With SCAN+rVV10, we obtain for BaSrZn6In (P3m1) (remark: doubtful: it includes the strain energy of another functional's geometry) a ΔE_mix vs. P-3m1 Sr2Zn6In and P-3m1 Ba2Zn6In of 6.878 meV per atom.